DFT (r2SCAN) run on amorphous phase of Ta36Si14N50, without spin, neighbours within 0.45 Å of the summed covalent radii (remark: a learned potential made the glass) finished: mean number of Si neighbours of Ta = 1.72, mean number of Ta neighbours of Ta = 7.30
ωB97M-V//ωB97X-D3(BJ) run on gaseous TiF2(NH3), name: amminedifluorotitanium (remark: the singlet is spin-contaminated, so the true gap is probably about twice this) finished: electronic energy of the singlet relative to the triplet = 0.28 eV
rev-vdW-DF2 run on SiHI/MoSi2(10-11) (hexagonal phase, Si termination) (remark: this method missed its lab check; the surface itself rearranges; some starts fell apart, so it may be short-lived) finished: formation energy (against SiH4(g), HI(g) and H2(g)) = -1.84 eV
HSE06 on r²SCAN geometries run on amorphous InGaZnO4 of low density (4.75 g/cm³), O atom (bonded to 1 In, 1 Ga and 1 Zn; 3.59 Å from the defect) at interstitial H (charge +1; as a hydroxyl; nearest metals Zn at 2.4 Å, Zn at 2.4 Å, Ga at 2.7 Å, In at 2.9 Å and Zn at 3.4 Å) (remark: such values missed their lab check; a learned potential made the glass) finished: quadrupole coupling C_Q of ¹⁷O = 4.55 MHz
PBEsol ΔSCF on r²SCAN+rVV10 geometries run on α-cristobalite SiO2(101) with 4.9 single silanols per nm², O atom (in AlClHO; bonded to H and Al; accepting an H bond from O) of the adsorbed product of the step O-AlCl2* + H2O → O-AlCl(OH)* + HCl (earlier: AlCl3 monomer binds at O-H and loses Cl as HCl), coverage 0.61 per nm² (remark: not checked against measurements; the product may have lower forms) finished: core-level O 1s binding-energy shift (relative to O bonded to 2 H in gaseous H2O) = -1.84 eV
r²SCAN with semicore states run on amorphous indium gallium zinc oxide with an atomic ratio of In:Ga:Zn = 2:1:1, In atom (bonded to 5 O at 2.07 to 2.29 Å), defect-free, quenched sample 5 (remark: such values missed their lab check, which had only other elements; a learned potential made the glass) finished: quadrupole coupling C_Q of ¹¹⁵In = -236 MHz
rev-vdW-DF2 run on reaction Hf(N(CH3)2)4(NH)* → Hf(N(CH3)2)4* + NH* on Hf/N-terminated HfN(100) (remark: the program warned about an electronic state) finished: Hf-N distance in the transition state (breaking bond) = 3.58 Å, magnitude of the transition state's imaginary frequency (rigid slab) = 164 cm-1, net Bader charge on the adsorbate in the transition state = -1.57 e, zero-point correction to the forward barrier = -0.02 eV
DFT-LDA run on wurtzite-type Al0.75Sc0.25N containing Si at 6.25% of cation sites and charge-balancing cation vacancies at 2.08% of cation sites, (0001) film at +1% biaxial strain, one quasi-random Al32Sc12Si3N48 cell, single domain (remark: not checked against measurements) finished: elastic constant C11 = 309 GPa, elastic constant C12 = 141 GPa, elastic constant C13 = 123 GPa, elastic constant C33 = 197 GPa, elastic constant C44 = 104 GPa